First-principles data

When a neutral Sb vacancy in AlSb in F-43m (32-atom cell) is calculated with r2SCAN+D4, the largest on-site spin moment is 0.053 μB.
When the MnHgSeTe (11-20) surface in P3m1, No. 156 (film 6.6 angstroms in thickness) is calculated with DFT-PBEsol (remark: not the ground state), the largest on-site spin moment is 4.152 μB.
We ran DFT-PBE on Cu incorporated on the Mg sublattice (site 1 of 4) in Mg4GeSiO8 in Ima2, No. 46 (1 out of 8) and found that its largest on-site spin moment is 0.606 μB.
We ran DFT-PBEsol on a neutral Ga-on-Se antisite defect in a sheet of gallium selenide (simulation box of 36 atoms) and found that its largest on-site spin moment is 0.121 μB.
We ran DFT-PBEsol on CoZnTe2 in P-4m2, No. 115 (at a (001) biaxial strain of +3%) and found that its largest on-site spin moment is 1.667 μB.
We ran DFT-r2SCAN on GdPd2P2 in I4/mmm, No. 139 and found that its largest on-site spin moment is 7.035 μB.
When the KMnS2 (001) surface in C2/c, No. 15 (film 9.7 angstroms in thickness) is calculated with DFT-PBE (remark: doubtful), the largest on-site spin moment is 3.119 μB.
We ran DFT (LDA) on a neutral Se-on-W antisite defect in tungsten diselenide in P63/mmc, No. 194 (24-atom simulation cell, -1.2% equibiaxial strain parallel to (0001)) and found that its largest on-site spin moment is 0.000 μB.